Computed values

We ran rev-vdW-DF2 on cyclo[CH(CH(CH3)2)CH2CH2CH(CH3)CH2CH2] adsorbed on Ru(10-15) and found that its minimum bond length from adsorbed-species carbon to surface ruthenium is 2.54 angstrom, its minimum bond length from adsorbed-species hydrogen to surface ruthenium is 2.01 angstrom, its length of the longest C-C bond within the adsorbed species is 1.55 angstrom and its adsorbate C–H bond length is 1.14 angstrom.